First-principles data

| Formula | Space group | Case | Method | Remark | Effective mass of electrons [m₀] | lab value |
|---|---|---|---|---|---|---|
| ordered AlAs$_{0.5}$Sb$_{0.5}$ | P3m1 | - | PBE | - | 0.10 | - |
| PbHgSSe | R3m | - | PBEsol | - | 0.21 | - |
| Mg2CdZnSe4 | P3m1 | - | PBEsol | - | 0.12 | - |
| Zn2GeSiN4 | P21 | +6.75% shear strain between [001] and [010] | PBE | - | 0.27 | - |
| Y4MgZnSe8 | F-43m | at 2 GPa | GLLB-SC | - | 0.28 | - |
| ordered Cd$_{0.75}$Zn$_{0.25}$S$_{0.5}$Se$_{0.5}$ | Cmm2 | - | PBE | - | 0.10 | - |
| ordered Ba$_{0.5}$Ca$_{0.5}$Hf$_{0.5}$Ti$_{0.5}$O$_3$ | I$\bar{4}$ | at 10 gigapascals | LDA | - | 2.05 | - |
| β-N$_4$Si$_3$ | - | (11$\bar{2}$0) in-plane biaxial strain of +0.75% | PBEsol | - | 0.50 | N4Si3 (amorphous): electron mass = 0.5 m_e (film, approximate value) |
| ordered Cs$_{0.5}$Rb$_{0.5}$PbBr$_3$ | P4/mmm | - | PBE | - | 0.21 | - |
| ordered PbS$_{0.2}$Te$_{0.8}$ | I4/mmm | - | PBE | - | 0.19 | - |
| Pb3ZrSn2O9 | Pmm2 | - | r2SCAN | - | 0.41 | - |
| Mo$_2$O$_9$Sr$_3$ | R$\bar{3}$c | - | LDA | - | 3.16 | - |
| GaTe | - | sheet | WC | - | 0.29 | - |
| O$_6$PbSrZr$_2$ | I$\bar{4}$2m | (001) in-plane biaxial strain of -1.5% | mBJ | - | 0.84 | - |
| Sr2ZrSnO6 | I4/m | - | r2SCAN | - | 0.53 | - |
| Al$_5$N$_6$Sc | C2/m | - | LDA (VWN) | doubtful | 0.48 | - |
| GeSi4C7 | P-6 | +0.75% shear strain between [11-20] and [1-100] | GFN1-xTB (tight binding) | - | 0.34 | - |
| SnGeSeTe | R3m | - | r²SCAN+rVV10+SOC | - | 0.22 | - |
| AsO$_8$PPb$_3$ | R3m | at 2 gigapascals | LDA | - | 0.58 | - |
| rock-salt FNa | - | - | PW91 | - | 0.56 | - |
| Sc4In3N7 | Cm | - | PBE | - | 0.74 | - |
| ordered Sc$_{0.4}$In$_{0.4}$Al$_{0.2}$N | Imm2 | +4.5% [100]/[010] shear strain | PBE | - | 0.18 | - |
| ordered Cd$_{0.8}$Zn$_{0.2}$Te | Imm2 | -4.5% equibiaxial strain in (001), other strain components zero | PBE | - | 0.07 | - |
| ordered GeS$_{0.5}$Se$_{0.5}$ | - | free-standing 2D crystal, ε$_{biax}$ = +2.4% in plane | PBE | doubtful | 0.23 | - |